Relaxed structures from a DFT study of Ni on Ge's site at the Lomer edge dislocation in Ge (Fd-3m)

They can include metastable forms and reference structures, such as a clean host or a free molecule. Learned potentials proposed many of the starting structures, and made any amorphous part.

The defect in the dipole's cell (Ge559Ni, charge +2), relaxed in r2SCAN:
560
Lattice="19.962 -20.1924 -2.0262 19.9653 20.1924 1.9898 0 0 16.0607" pbc="T T T"
Ge 20.051 -18.037 -0.019
Ge 18.164 -16.55 -0.024
Ge 22.153 -16.594 -0.027
Ge 20.499 -12.27 -0.023
Ge 24.506 -12.27 -0.026
Ge 16.599 -12.205 -0.017
Ge 12.666 -12.079 -0.011
Ge 10.639 -10.765 -0.01
Ge 14.67 -10.756 -0.017
Ge 18.571 -10.787 -0.019
Ge 22.506 -10.816 -0.023
Ge 26.573 -10.845 -0.025
Ge 8.651 -6.781 -0.007
Ge 12.655 -6.769 -0.011
Ge 16.549 -6.574 0
Ge 20.408 -6.473 -0.014
Ge 24.44 -6.446 -0.021
Ge 28.567 -6.314 -0.031
Ge 32.66 -6.307 -0.031
Ge 10.646 -5.481 -0.012
Ge 6.781 -5.271 -0.009
Ge 14.52 -5.259 -0.011
Ge 18.39 -5.008 0.006
Ge 22.351 -5.02 -0.013
Ge 26.418 -4.961 -0.025
Ge 34.815 -4.953 -0.03
Ge 30.613 -4.776 -0.029
Ge 9.405 -1.316 -0.014
Ge 11.898 -1.315 -0.011
Ge 5.646 -0.825 -0.004
Ge 15.658 -0.809 -0.013
Ge 1.611 -0.745 0
Ge 19.697 -0.725 -0.01
Ge 23.727 -0.709 0.021
Ge 37.492 -0.687 -0.032
Ge 27.831 -0.556 -0.018
Ge 33.384 -0.549 -0.028
Ge 21.581 0.766 0.068
Ge 19.679 -19.444 1.986
Ge 22.341 -15.159 1.983
Ge 18.362 -15.133 1.987
Ge 20.399 -13.699 1.983
Ge 24.429 -13.738 1.981
Ge 16.52 -13.577 1.989
Ge 10.649 -9.428 1.999
Ge 14.677 -9.414 1.992
Ge 18.575 -9.391 1.989
Ge 22.509 -9.362 1.984
Ge 26.576 -9.341 1.982
Ge 30.61 -9.336 1.978
Ge 8.622 -8.114 1.999
Ge 12.661 -8.103 1.993
Ge 16.605 -7.968 1.992
Ge 20.501 -7.909 1.99
Ge 24.51 -7.913 1.987
Ge 28.59 -7.828 1.98
Ge 10.654 -4.179 1.997
Ge 6.88 -3.909 2.001
Ge 14.437 -3.897 1.996
Ge 18.214 -3.566 2.028
Ge 22.196 -3.571 1.991
Ge 26.299 -3.51 1.979
Ge 34.948 -3.49 1.979
Ge 30.613 -3.24 1.978
Ge 8.88 -2.604 1.993
Ge 12.427 -2.603 1.998
Ge 5.197 -2.22 2.001
Ge 16.107 -2.201 1.998
Ge 20.119 -2.072 2.03
Ge 24.136 -2.11 2.035
Ge 37.142 -2.106 1.974
Ge 28.258 -1.977 1.986
Ge 32.974 -1.968 1.978
Ge 8.28 1.97 1.999
Ge 13.006 1.975 1.994
Ge 4.112 2.109 2.003
Ge 17.164 2.141 1.999
Ge 25.151 2.189 2.015
Ge 36.058 2.223 1.975
Ge 28.828 2.604 1.985
Ge 32.376 2.606 1.985
Ge 10.643 3.242 1.997
Ge 6.307 3.494 1.998
Ge 14.968 3.506 1.992
Ge 19.094 3.611 1.992
Ge 23.041 3.552 2.042
Ge 26.815 3.892 1.993
Ge 34.375 3.912 1.976
Ge 30.6 4.18 1.983
Ge 8.622 7.828 1.999
Ge 12.666 7.83 1.995
Ge 16.74 7.926 1.992
Ge 20.754 7.912 1.995
Ge 24.65 7.971 1.992
Ge 28.593 8.102 1.986
Ge 10.645 9.337 1.997
Ge 14.676 9.35 1.993
Ge 18.746 9.368 1.993
Ge 22.68 9.394 1.991
Ge 26.578 9.415 1.986
Ge 24.737 13.58 1.988
Ge 16.825 13.742 1.995
Ge 20.856 13.702 1.994
Ge 22.893 15.135 1.989
Ge 18.913 15.163 1.993
Ge 21.115 2.077 2.193
Ge 20.05 -18.037 3.997
Ge 18.163 -16.55 3.992
Ge 22.153 -16.594 3.989
Ge 20.5 -12.27 3.993
Ge 24.506 -12.269 3.99
Ge 16.599 -12.206 3.998
Ge 12.666 -12.079 4.004
Ge 14.67 -10.756 3.998
Ge 18.571 -10.788 3.995
Ge 22.507 -10.816 3.991
Ge 26.574 -10.845 3.99
Ge 8.649 -6.782 4.008
Ge 12.651 -6.771 4.001
Ge 16.535 -6.593 3.997
Ge 20.41 -6.477 3.994
Ge 24.438 -6.443 3.992
Ge 28.568 -6.315 3.989
Ge 32.659 -6.306 3.986
Ge 10.644 -5.483 4.003
Ge 6.779 -5.271 4.006
Ge 14.516 -5.264 4
Ge 18.373 -5.038 3.996
Ge 22.349 -5.018 3.995
Ge 26.423 -4.963 3.992
Ge 34.815 -4.953 3.986
Ge 30.613 -4.774 3.988
Ge 9.406 -1.315 4.001
Ge 11.899 -1.313 4.005
Ge 5.646 -0.824 4.011
Ge 15.66 -0.805 4
Ge 1.611 -0.745 4.016
Ge 23.607 -0.687 3.993
Ge 37.492 -0.688 3.983
Ge 27.835 -0.568 3.992
Ge 19.809 -0.512 4.021
Ge 33.383 -0.549 3.986
Ge 7.871 0.553 4.006
Ge 13.423 0.563 4.002
Ge 3.763 0.691 4.008
Ge 17.529 0.728 4.002
Ni 21.69 0.727 3.996
Ge 25.573 0.741 3.993
Ge 35.609 0.827 3.98
Ge 29.357 1.308 3.989
Ge 31.848 1.319 3.992
Ge 10.642 4.778 4.005
Ge 6.439 4.958 4.007
Ge 14.84 4.965 4.002
Ge 18.884 5.043 3.994
Ge 22.89 5.042 3.997
Ge 26.738 5.262 3.994
Ge 34.476 5.272 3.986
Ge 30.61 5.483 3.99
Ge 8.594 6.31 4.007
Ge 12.689 6.314 4.004
Ge 16.809 6.466 4
Ge 20.846 6.476 3.998
Ge 24.723 6.599 3.997
Ge 28.602 6.77 3.992
Ge 32.605 6.782 3.985
Ge 18.747 10.821 4.001
Ge 22.684 10.791 3.998
Ge 26.584 10.757 3.996
Ge 14.679 10.852 4.002
Ge 24.656 12.208 3.994
Ge 16.748 12.275 4.002
Ge 20.755 12.273 4
Ge 12.67 12.369 4.004
Ge 19.102 16.598 4.003
Ge 23.091 16.553 4
Ge 21.205 18.04 3.995
Ge 21.085 2.054 5.797
Ge 23.023 3.532 5.943
Ge 19.678 -19.444 6.001
Ge 22.341 -15.159 5.999
Ge 18.361 -15.132 6.002
Ge 20.398 -13.698 5.998
Ge 24.429 -13.737 5.997
Ge 16.518 -13.577 6.004
Ge 10.649 -9.429 6.014
Ge 14.677 -9.414 6.007
Ge 18.574 -9.391 6.003
Ge 22.509 -9.362 5.999
Ge 26.576 -9.341 5.998
Ge 30.61 -9.335 5.996
Ge 8.623 -8.114 6.015
Ge 12.661 -8.103 6.007
Ge 16.605 -7.968 6.003
Ge 20.5 -7.909 6
Ge 24.51 -7.913 5.998
Ge 28.59 -7.828 5.998
Ge 10.651 -4.182 6.012
Ge 6.879 -3.91 6.016
Ge 14.432 -3.9 6.006
Ge 18.2 -3.58 5.97
Ge 22.191 -3.575 5.999
Ge 26.295 -3.51 6.003
Ge 34.948 -3.49 5.994
Ge 30.612 -3.24 5.998
Ge 8.879 -2.603 6.008
Ge 12.423 -2.605 6.012
Ge 5.197 -2.221 6.017
Ge 16.102 -2.203 6.002
Ge 20.106 -2.093 5.978
Ge 24.131 -2.111 5.953
Ge 37.142 -2.106 5.989
Ge 28.256 -1.978 5.997
Ge 32.974 -1.967 5.993
Ge 8.279 1.97 6.015
Ge 13.002 1.975 6.011
Ge 4.112 2.11 6.018
Ge 17.151 2.138 6.001
Ge 25.146 2.184 5.973
Ge 36.057 2.223 5.991
Ge 28.824 2.602 5.992
Ge 32.374 2.607 6
Ge 10.641 3.243 6.013
Ge 6.306 3.494 6.013
Ge 14.962 3.507 6.013
Ge 19.077 3.61 5.997
Ge 26.808 3.889 5.993
Ge 34.373 3.911 5.992
Ge 30.595 4.178 5.995
Ge 8.622 7.829 6.015
Ge 12.666 7.83 6.012
Ge 16.739 7.926 6.008
Ge 20.753 7.912 6
Ge 24.65 7.971 6.002
Ge 28.593 8.102 6
Ge 10.645 9.338 6.014
Ge 14.676 9.351 6.012
Ge 18.746 9.367 6.008
Ge 22.679 9.394 6.004
Ge 26.577 9.415 6.002
Ge 30.604 9.427 5.994
Ge 24.735 13.579 6.003
Ge 16.825 13.742 6.011
Ge 20.856 13.702 6.009
Ge 22.893 15.135 6.005
Ge 18.913 15.163 6.009
Ge 21.573 0.749 7.93
Ge 20.051 -18.036 8.012
Ge 22.153 -16.594 8.004
Ge 18.163 -16.55 8.007
Ge 20.499 -12.269 8.008
Ge 24.506 -12.269 8.005
Ge 16.598 -12.205 8.014
Ge 12.664 -12.08 8.019
Ge 14.668 -10.757 8.012
Ge 18.57 -10.787 8.01
Ge 22.506 -10.816 8.006
Ge 26.573 -10.845 8.005
Ge 8.648 -6.786 8.025
Ge 12.652 -6.772 8.016
Ge 16.542 -6.581 7.999
Ge 20.405 -6.475 8.003
Ge 24.438 -6.447 8.007
Ge 28.566 -6.312 8.009
Ge 32.66 -6.305 8.003
Ge 10.645 -5.483 8.019
Ge 6.78 -5.271 8.022
Ge 14.517 -5.26 8.014
Ge 18.384 -5.015 7.991
Ge 22.35 -5.022 8.005
Ge 26.417 -4.961 8.008
Ge 34.815 -4.953 8.001
Ge 30.612 -4.775 8.003
Ge 9.404 -1.316 8.016
Ge 11.895 -1.315 8.02
Ge 5.645 -0.824 8.027
Ge 15.653 -0.811 8.013
Ge 1.61 -0.745 8.031
Ge 19.687 -0.739 8.009
Ge 23.725 -0.714 7.969
Ge 37.491 -0.687 7.999
Ge 27.829 -0.557 8.001
Ge 33.382 -0.549 8.001
Ge 7.87 0.553 8.021
Ge 13.421 0.558 8.016
Ge 3.763 0.691 8.024
Ge 17.526 0.708 8.001
Ge 25.595 0.812 7.999
Ge 35.607 0.828 7.996
Ge 29.354 1.317 8.003
Ge 31.847 1.319 8.006
Ge 10.643 4.778 8.021
Ge 6.439 4.958 8.022
Ge 14.84 4.964 8.019
Ge 18.898 5.036 8.008
Ge 22.853 4.995 7.976
Ge 26.73 5.253 8
Ge 34.474 5.273 8.001
Ge 30.605 5.481 8.004
Ge 8.594 6.31 8.023
Ge 12.689 6.315 8.022
Ge 16.811 6.458 8.014
Ge 20.846 6.478 8.005
Ge 24.698 6.564 7.984
Ge 28.594 6.765 8.003
Ge 32.601 6.78 7.999
Ge 18.748 10.821 8.015
Ge 22.683 10.79 8.011
Ge 26.584 10.756 8.011
Ge 14.679 10.852 8.019
Ge 24.656 12.207 8.009
Ge 16.748 12.274 8.018
Ge 20.755 12.273 8.015
Ge 12.67 12.369 8.021
Ge 19.102 16.598 8.019
Ge 23.091 16.553 8.016
Ge 21.205 18.04 8.01
Ge 19.678 -19.444 10.016
Ge 22.341 -15.159 10.014
Ge 18.362 -15.131 10.018
Ge 20.398 -13.697 10.014
Ge 24.429 -13.737 10.012
Ge 16.519 -13.575 10.02
Ge 10.647 -9.432 10.028
Ge 14.679 -9.408 10.017
Ge 18.573 -9.388 10.017
Ge 22.507 -9.361 10.014
Ge 26.575 -9.341 10.014
Ge 30.609 -9.335 10.013
Ge 8.616 -8.124 10.028
Ge 12.659 -8.103 10.023
Ge 16.609 -7.957 10.012
Ge 20.5 -7.905 10.014
Ge 24.509 -7.913 10.014
Ge 28.588 -7.826 10.014
Ge 10.65 -4.18 10.026
Ge 6.879 -3.91 10.031
Ge 14.429 -3.901 10.023
Ge 18.178 -3.623 10.013
Ge 22.162 -3.595 10.014
Ge 26.272 -3.493 10.01
Ge 34.946 -3.489 10.009
Ge 30.606 -3.238 10.01
Ge 8.877 -2.603 10.023
Ge 12.421 -2.605 10.027
Ge 5.196 -2.221 10.032
Ge 16.101 -2.209 10.02
Ge 20.062 -2.145 10.024
Ge 24.073 -2.102 10.007
Ge 37.141 -2.106 10.004
Ge 28.24 -1.966 10.012
Ge 32.971 -1.966 10.008
Ge 8.281 1.969 10.03
Ge 13.013 1.971 10.025
Ge 4.113 2.11 10.033
Ge 17.178 2.112 10.017
Ge 21.194 2.149 9.985
Ge 25.151 2.207 10.01
Ge 36.058 2.224 10.006
Ge 28.83 2.607 10.011
Ge 32.376 2.605 10.014
Ge 10.646 3.241 10.028
Ge 6.307 3.494 10.029
Ge 14.981 3.498 10.024
Ge 19.093 3.601 10.012
Ge 23.074 3.623 10.014
Ge 26.821 3.901 10.013
Ge 34.375 3.913 10.007
Ge 30.603 4.182 10.012
Ge 8.622 7.829 10.031
Ge 12.666 7.83 10.029
Ge 16.743 7.92 10.023
Ge 20.754 7.909 10.016
Ge 24.637 7.947 10.002
Ge 28.589 8.096 10.013
Ge 10.645 9.338 10.031
Ge 14.677 9.348 10.027
Ge 18.746 9.365 10.021
Ge 22.681 9.39 10.016
Ge 26.568 9.399 10.007
Ge 30.601 9.424 10.007
Ge 24.736 13.578 10.019
Ge 16.826 13.742 10.026
Ge 20.857 13.701 10.025
Ge 22.894 15.134 10.02
Ge 18.914 15.162 10.024
Ge 20.051 -18.037 12.027
Ge 18.164 -16.55 12.022
Ge 22.154 -16.594 12.019
Ge 20.498 -12.267 12.023
Ge 24.505 -12.269 12.021
Ge 16.599 -12.202 12.03
Ge 12.669 -12.073 12.036
Ge 18.57 -10.782 12.026
Ge 22.505 -10.814 12.022
Ge 26.573 -10.846 12.02
Ge 14.675 -10.745 12.03
Ge 8.646 -6.787 12.035
Ge 12.65 -6.771 12.032
Ge 16.532 -6.596 12.029
Ge 20.403 -6.48 12.025
Ge 24.435 -6.448 12.023
Ge 28.559 -6.305 12.019
Ge 32.657 -6.305 12.016
Ge 10.642 -5.485 12.031
Ge 6.779 -5.272 12.036
Ge 14.515 -5.262 12.032
Ge 18.369 -5.041 12.028
Ge 22.346 -5.026 12.027
Ge 34.814 -4.953 12.015
Ge 26.403 -4.948 12.023
Ge 30.608 -4.772 12.018
Ge 9.404 -1.316 12.032
Ge 11.896 -1.315 12.035
Ge 5.646 -0.825 12.042
Ge 15.654 -0.817 12.031
Ge 1.61 -0.745 12.046
Ge 19.685 -0.738 12.029
Ge 23.726 -0.696 12.026
Ge 37.491 -0.687 12.014
Ge 27.829 -0.554 12.022
Ge 33.383 -0.549 12.017
Ge 7.87 0.552 12.036
Ge 13.425 0.556 12.033
Ge 3.763 0.691 12.039
Ge 17.527 0.703 12.03
Ge 21.571 0.744 12.028
Ge 25.601 0.822 12.025
Ge 35.607 0.828 12.011
Ge 29.356 1.318 12.019
Ge 31.848 1.319 12.022
Ge 10.646 4.777 12.036
Ge 6.44 4.957 12.038
Ge 14.85 4.956 12.032
Ge 18.911 5.03 12.026
Ge 22.882 5.046 12.027
Ge 26.736 5.26 12.023
Ge 34.476 5.274 12.017
Ge 30.61 5.484 12.022
Ge 8.596 6.31 12.037
Ge 12.695 6.309 12.035
Ge 16.821 6.452 12.03
Ge 20.851 6.486 12.028
Ge 24.721 6.596 12.026
Ge 28.601 6.769 12.022
Ge 32.605 6.785 12.017
Ge 26.574 10.738 12.024
Ge 18.749 10.818 12.031
Ge 22.685 10.784 12.027
Ge 14.679 10.852 12.033
Ge 24.656 12.203 12.023
Ge 16.749 12.273 12.032
Ge 20.757 12.269 12.029
Ge 12.669 12.369 12.035
Ge 19.101 16.598 12.033
Ge 23.091 16.553 12.03
Ge 21.204 18.04 12.025
Ge 19.679 -19.444 14.031
Ge 22.341 -15.159 14.029
Ge 18.361 -15.132 14.033
Ge 20.398 -13.698 14.029
Ge 24.428 -13.738 14.027
Ge 16.519 -13.576 14.034
Ge 10.651 -9.427 14.046
Ge 14.683 -9.405 14.044
Ge 18.574 -9.388 14.037
Ge 22.508 -9.361 14.031
Ge 26.576 -9.341 14.028
Ge 30.61 -9.336 14.022
Ge 8.624 -8.113 14.044
Ge 12.662 -8.1 14.04
Ge 16.612 -7.954 14.046
Ge 20.501 -7.904 14.037
Ge 24.509 -7.913 14.032
Ge 28.589 -7.827 14.024
Ge 10.649 -4.182 14.04
Ge 6.879 -3.911 14.046
Ge 14.431 -3.901 14.04
Ge 18.182 -3.62 14.04
Ge 22.164 -3.593 14.036
Ge 26.273 -3.492 14.034
Ge 34.946 -3.49 14.024
Ge 30.606 -3.238 14.026
Ge 8.877 -2.604 14.039
Ge 12.421 -2.607 14.042
Ge 5.196 -2.221 14.047
Ge 16.102 -2.209 14.041
Ge 20.065 -2.141 14.041
Ge 24.074 -2.1 14.047
Ge 37.141 -2.106 14.019
Ge 28.241 -1.965 14.032
Ge 32.972 -1.966 14.023
Ge 8.281 1.969 14.045
Ge 13.014 1.971 14.041
Ge 4.113 2.109 14.048
Ge 17.181 2.114 14.041
Ge 25.152 2.208 14.04
Ge 36.058 2.224 14.021
Ge 28.831 2.606 14.029
Ge 32.377 2.605 14.03
Ge 10.647 3.241 14.043
Ge 6.308 3.494 14.044
Ge 14.983 3.498 14.042
Ge 19.096 3.604 14.042
Ge 23.078 3.628 14.044
Ge 26.823 3.901 14.033
Ge 34.375 3.912 14.022
Ge 30.603 4.181 14.028
Ge 8.622 7.828 14.045
Ge 12.668 7.828 14.041
Ge 16.744 7.92 14.037
Ge 20.755 7.911 14.039
Ge 24.64 7.951 14.048
Ge 28.591 8.098 14.033
Ge 10.647 9.336 14.043
Ge 14.678 9.347 14.038
Ge 18.746 9.366 14.04
Ge 22.682 9.391 14.038
Ge 26.571 9.403 14.039
Ge 30.603 9.427 14.026
Ge 24.735 13.577 14.033
Ge 16.825 13.742 14.04
Ge 20.856 13.7 14.038
Ge 22.893 15.134 14.034
Ge 18.913 15.162 14.038
Ge 21.198 2.154 14.061
Ge 13.424 0.558 16.049
Ge 35.608 0.827 16.026
Ge 29.357 1.316 16.037
Ge 31.849 1.319 16.038
Ge 14.842 4.963 16.046
Ge 18.9 5.039 16.044
Ge 26.733 5.255 16.046
Ge 34.474 5.273 16.031
Ge 30.607 5.482 16.037
Ge 12.691 6.312 16.048
Ge 16.813 6.458 16.046
Ge 28.597 6.768 16.04
Ge 32.603 6.784 16.03
Ge 18.748 10.821 16.047
Ge 22.684 10.79 16.045
Ge 26.585 10.757 16.041
Ge 14.68 10.851 16.046
Ge 24.656 12.207 16.039
Ge 16.748 12.274 16.047
Ge 20.755 12.273 16.044
Ge 12.67 12.368 16.048
Ge 19.101 16.598 16.048
Ge 23.091 16.552 16.045
Ge 21.204 18.039 16.04
Ge 7.871 0.552 16.051
Ge 3.764 0.691 16.054
Ge 17.531 0.711 16.059
Ge 25.598 0.815 16.052
Ge 10.643 4.778 16.05
Ge 6.439 4.957 16.052
Ge 22.86 5.007 16.074
Ge 8.594 6.309 16.052
Ge 20.849 6.481 16.05
Ge 24.706 6.572 16.065
